r²SCAN-D4//ωB97X-D3(BJ) predicts that the gas-phase dissociative electron attachment e⁻ + TaCl(OMe) → Ta(OMe) + Cl⁻ (remark: not checked against measurements; a ground state's spin is unsure) has a thermochemical threshold energy at 0 K of 2.14 eV.
r²SCAN-D4//ωB97X-D3(BJ) gives dissociative electron capture by GaI yielding Ga⁻ + I in the gas phase (remark: not checked against measurements; an atom's spin-orbit lowering may be too small) a thermochemical threshold energy at 0 K of 3.09 eV.